Computed values

revPBE predicts that a (11-20)-oriented SnZnCTe surface (R3m) (3.8 Å thick film) has an ionisation energy of 4.92 eV.
DFT-PBE gives the (10-10) surface of Tl4V2O7 (P-3m1) (10.5 Å film) an ionisation energy of 5.77 eV.
DFT-PBE predicts that a thin (001)-oriented layer of ZrSiO4 (around 13 Å in thickness) has an ionisation energy of 7.55 eV.
DFT-PBEsol gives a (001)-oriented NbYO4 surface (P2/c) (10.6 Å thick film) an ionisation energy of 7.24 eV.
DFT-PBE gives a (001)-oriented rutile MgF2 surface (7.7 Å thick film) an ionisation energy of 7.79 eV.
DFT-PBE predicts that a (11-20)-oriented Al3GaSb4 surface (R3m) (8.8 Å thick film) has an ionisation energy of 4.78 eV.
RPBE predicts that a (110)-oriented rock-salt LiCl surface (20.0 Å thick film) has an ionisation energy of 6.75 eV.
DFT-PBE predicts that a (11-20)-oriented BiNaSSe surface (R3m) (8.3 Å thick film) has an ionisation energy of 4.87 eV.
DFT-r2SCAN gives a (010)-oriented GeSiO4 surface (Cmmm) (9.2 Å thick film) an ionisation energy of 7.86 eV.
RPBE gives a (11-20)-oriented AlScO3 surface (R3c) (5.1 Å thick film) an ionisation energy of 6.29 eV.
HSE06@PBE predicts that a (100)-oriented tetragonal ZrO2 surface (7.2 Å thick film) has an ionisation energy of 7.05 eV.
HSEsol gives a 2D sheet of CuAgI2 (P21/m) (2 monolayers) an ionisation energy of 5.92 eV.
DFT-r2SCAN predicts that a 2D sheet of Bi2S3 has an ionisation energy of 6.14 eV.
r2SCAN+D3(BJ) gives a (100)-oriented AlGa2P3 surface (Imm2) (11.7 Å thick film) an ionisation energy of 5.69 eV.
SCAN gives a (010)-oriented AlGa2In2As5 surface (Cm) (6.1 Å thick film) an ionisation energy of 5.20 eV.
DFT-PBEsol predicts that a (100)-oriented TiZrSr2O6 surface (I4/m) (8.4 Å thick film) has an ionisation energy of 6.09 eV.
r2SCAN+rVV10 gives a (100)-oriented SnPbS2 surface (C2/m) (20.6 Å thick film) an ionisation energy of 4.30 eV.
DFT-r2SCAN gives a (010)-oriented alpha-LiBO2 surface (8.7 Å thick film) an ionisation energy of 6.73 eV.
PBEsol+D3(BJ) gives a 2D sheet of Sn2S3Se (C2/m) (thickness 1 layer) (remark: doubtful) an ionisation energy of 6.44 eV.
DFT-PBE gives a thin (001)-oriented layer of ScN (around 14 Å in thickness) an ionisation energy of 3.58 eV.
DFT-PBE predicts that the (100) surface of In4AlP2As3 (C2) (18.7 Å film) has an ionisation energy of 4.30 eV.
DFT (LDA) predicts that a (10-10)-oriented NiAs-type MgTe surface (P63/mmc) (11.0 Å thick film) has an ionisation energy of 5.84 eV.
DFT-PBE predicts that a (10-10)-oriented HfSiC2 surface (P63mc) (8.8 Å thick film) has an ionisation energy of 4.52 eV.
DFT-r2SCAN predicts that a 2D sheet of Ga2TeSe (remark: doubtful) has an ionisation energy of 5.75 eV.